| formula | space group | case | method | remark | result |
|---|---|---|---|---|---|
| MgZn3O4 | Amm2, #38 | -3% uniaxial strain along [010], other dimensions held | rigid-ion Morse (force field) | - | energy relative to the unstrained cell 6.235 meV/atom; uniaxial stress, positive in tension -5.507 GPa |
| Nb5O12 | C2 | +1.6% biaxial strain in the (100) plane | GGA-PBE | - | energy relative to the unstrained cell 2.722 meV/atom; mean in-plane stress, positive in tension 1.542 GPa |
| Sn3Ge2SiN8 | C2/m | +1% uniaxial strain along [001] | PET-OMat-S (machine-learned potential) | - | energy relative to the unstrained cell 1.110 meV/atom; uniaxial stress, positive in tension 3.127 GPa |
| MgCd2MnS4 | Pm | +1.8% shear strain between [100] and [001] | MACE-MPA-0 (machine-learned potential) | - | energy relative to the unstrained cell 0.328 meV/atom; shear stress 0.240 GPa |
| Mn2FeNi | P4mm, #99 | +3% uniaxial strain along [100] | SevenNet-l3i5 (machine-learned potential) | - | energy relative to the unstrained cell 7.064 meV/atom; uniaxial stress, positive in tension 6.322 GPa |
| rock-salt TaC | Fm-3m | +1.5% uniaxial strain along [111] | LDA | doubtful: it includes the strain energy of another functional's geometry | energy relative to the unstrained cell 6.517 meV/atom |
| SrAgBi | P63/mmc, #194 | +2.25% shear strain between [11-20] and [0001] | LDA | - | energy relative to the unstrained cell 1.175 meV/atom; shear stress 0.599 GPa |
| FeCoAl2As2 | R-3m, #166 | +2% biaxial strain in the (11-20) plane, other dimensions held | MACE-MPA-0 (machine-learned potential) | - | energy relative to the unstrained cell 6.091 meV/atom; mean in-plane stress, positive in tension 3.005 GPa |
| AgCuTa2O6 | R32, #155 | -1% uniaxial strain along [0001] | optB86b-vdW | doubtful: it includes the strain energy of another functional's geometry | energy relative to the unstrained cell 0.689 meV/atom |
| Sc2InGa2N5 | R-3m, #166 | +2.25% biaxial strain in the (0001) plane, other dimensions held | PET-MAD-S 1.6 (machine-learned potential) | - | energy relative to the unstrained cell 17.77 meV/atom; mean in-plane stress, positive in tension 11.12 GPa |
| TiRu2Al | P4/mmm | +1% uniaxial strain along [001] | SevenNet-0 (machine-learned potential) | - | energy relative to the unstrained cell 0.568 meV/atom; uniaxial stress, positive in tension 1.333 GPa |
| MgZnSi2N4 | P21, #4 | +0.8% uniaxial strain along [100] | GGA-PBEsol | - | energy relative to the unstrained cell 0.551 meV/atom; uniaxial stress, positive in tension 2.214 GPa |
| Cu2MnSn | Ama2, #40 | +1.5% uniaxial strain along [100] | PET-OMat-S (machine-learned potential) | not the ground state | energy relative to the unstrained cell 1.268 meV/atom; uniaxial stress, positive in tension 1.811 GPa |
| HfTaV4N6 | P3m1, #156 | -2.4% biaxial strain in the (10-10) plane | SevenNet-0 (machine-learned potential) | - | energy relative to the unstrained cell -1.619 meV/atom; mean in-plane stress, positive in tension -4.247 GPa |
| zincblende aluminum phosphide | - | +2.25% shear strain between [110] and [001] | GGA-PBE | - | energy relative to the unstrained cell 2.002 meV/atom; shear stress 1.351 GPa |
| Ga2SeS | P63mc | +2% uniaxial strain along [1-100], other dimensions held | SevenNet-l3i5+D3(BJ) (machine-learned potential) | - | energy relative to the unstrained cell 2.525 meV/atom; uniaxial stress, positive in tension 1.720 GPa |
| W3MoS8 | P-6m2, #187 | -2.25% biaxial strain in the (0001) plane | PBE+D3(BJ) | - | energy relative to the unstrained cell 17.12 meV/atom; mean in-plane stress, positive in tension -7.282 GPa |
| NaCl-type tin selenide | - | -0.75% biaxial strain in the (001) plane | LDA | - | energy relative to the unstrained cell 2.153 meV/atom; mean in-plane stress, positive in tension -1.367 GPa |
| In2GaN3 | Cm, #8 | -0.5% biaxial strain in the (010) plane | PET-MAD-S 1.6 (machine-learned potential) | - | energy relative to the unstrained cell 0.558 meV/atom; mean in-plane stress, positive in tension -1.319 GPa |
| Sn4GeSi3 | Pmm2, #25 | +2.4% biaxial strain in the (010) plane, other dimensions held | r²SCAN | - | energy relative to the unstrained cell 13.44 meV/atom; mean in-plane stress, positive in tension 3.198 GPa |
| NaY2FeO6 | R-3 | +3% uniaxial strain along [0001] | PET-OMat-S (machine-learned potential) | - | energy relative to the unstrained cell 4.169 meV/atom; uniaxial stress, positive in tension 3.522 GPa |
| Ni4GeSi3 | R3, #146 | -3.6% biaxial strain in the (0001) plane, other dimensions held | PET-OMat-S (machine-learned potential) | - | energy relative to the unstrained cell 39.44 meV/atom; mean in-plane stress, positive in tension -16.35 GPa |
| Tl4Ga4SSe7 | Pm, #6 | +2% biaxial strain in the (001) plane | r2SCAN+rVV10 | - | energy relative to the unstrained cell 5.578 meV/atom; mean in-plane stress, positive in tension 1.556 GPa |
| GaAlNP | P3m1, #156 | +2% biaxial strain in the (0001) plane | GGA-PBEsol | - | energy relative to the unstrained cell 8.631 meV/atom; mean in-plane stress, positive in tension 4.539 GPa |
| tantalum pentoxide | Cmmm, #65 | -0.5% biaxial strain in the (010) plane | PET-MAD-S 1.6 (machine-learned potential) | - | energy relative to the unstrained cell 1.089 meV/atom; mean in-plane stress, positive in tension -2.553 GPa |
| bismuth telluride | - | freestanding sheet, +2% biaxial strain in its plane | PET-OMat-S+D3(BJ) (machine-learned potential) | - | energy relative to the unstrained cell 4.877 meV/atom; mean in-plane stress, positive in tension 1.161 N/m |
| HZO | P-4m2, #115 | -3% biaxial strain in the (100) plane | WC | - | energy relative to the unstrained cell 20.95 meV/atom; mean in-plane stress, positive in tension -10.66 GPa |
| W3MoGeSi7 | Cm, #8 | +1.2% biaxial strain in the (001) plane | SevenNet-l3i5 (machine-learned potential) | - | energy relative to the unstrained cell 4.445 meV/atom; mean in-plane stress, positive in tension 4.175 GPa |
| Ta2NbN3 | P-6, #174 | +2% biaxial strain in the (10-10) plane, other dimensions held | PET-MAD-S 1.6 (machine-learned potential) | - | energy relative to the unstrained cell 17.53 meV/atom; mean in-plane stress, positive in tension 11.98 GPa |
| Bi2Sb2Te3Se3 | - | freestanding sheet, -0.8% biaxial strain in its plane | GGA-PBE | - | energy relative to the unstrained cell 1.061 meV/atom; mean in-plane stress, positive in tension -0.587 N/m |
| Mg3PAs | Cmme, #67 | -1% biaxial strain in the (100) plane | GGA-PBE | - | energy relative to the unstrained cell 1.752 meV/atom; mean in-plane stress, positive in tension -1.236 GPa |
| NaI | Fm-3m | +2.4% biaxial strain in the (110) plane | PW91 | - | energy relative to the unstrained cell 3.262 meV/atom; mean in-plane stress, positive in tension 0.618 GPa |